Simulation summary

- C10H13N2O7Re in P-1: r2SCAN+rVV10 C 2p electron count per atom (filled states) 2.4, VBM-referenced center of mass of the occupied C 2p partial DOS -5.34 eV, O 2p electron count per atom (filled states) 4.6, VBM-referenced center of mass of the occupied O 2p partial DOS -4.76 eV
- F10HgPb4 in R-3m: r²SCAN average QTAIM charge of Pb 1.62 e, average QTAIM charge of Hg 1.36 e, average QTAIM charge of F -0.79 e
- SrCdGa3 in I-4m2: r²SCAN cell volume per atom 22.1 Å³ per atom
- MgCuSi in Imm2: r²SCAN mean imaginary dielectric constant ε₂ due to interband transitions at wavelengths of 800 to 2500 nm 15
- C2SSiZr4 in P-6m2: r²SCAN ρλ product along the least favorable axis 39.7 ×10⁻¹⁶ Ω m²
- Bi2NiO8Rh in P2/m: r2SCAN+U average QTAIM charge of Bi 2.57 e, average QTAIM charge of Ni 1.42 e, average QTAIM charge of Rh 1.74 e, average QTAIM charge of O -1.04 e
- GaMgPd2 in Cmcm: r²SCAN reflectivity for light of wavelength 450 nm 36 %, reflectivity for light of wavelength 550 nm 53 %, reflectivity for light of wavelength 633 nm 73 %, reflectivity for light of wavelength 650 nm 76 %
- FeNb6Rh in Pm-3: r²SCAN shortest Nb–Nb distance 2.55 angstrom, nearest-neighbour bond length d(Nb–Fe) 2.86 angstrom, nearest-neighbour bond length d(Nb–Rh) 2.87 angstrom
- AuSb2P in Pmm2: r²SCAN EFG Vzz (P) 1.32 ×10²¹ V/m², EFG asymmetry parameter η at the P site 0.77
- CuMgP2Y in P3m1: r²SCAN shear elastic modulus 50.0 GPa, modulus of elasticity in tension 123 GPa, lateral contraction ratio ν 0.23, theoretical density 4.19 g/cm³, bulk modulus of elasticity 72.0 GPa, universal anisotropy factor AU 0.61
- Al2NbZr3 in P-3m1: r²SCAN Zr 4d electron count per atom (filled states) 3.1, band center ε_4d − EF of occupied Zr states -1.52 eV, Nb 4d electron count per atom (filled states) 4.3, band center ε_4d − EF of occupied Nb states -1.33 eV, Al 3p electron count per atom (filled states) 2.3, band center ε_3p − EF of occupied Al states -2.00 eV
- K2S2SeTh in C2/m: r2SCAN+rVV10 EFG Vzz (Th) -7.30 ×10²¹ V/m², EFG asymmetry parameter η at the Th site 0.56, magnitude of the Th quadrupole coupling constant 549 MHz, highest NQR transition frequency for Th 156 MHz, EFG Vzz (Se) -1.70 ×10²¹ V/m², EFG asymmetry parameter η at the Se site 0.09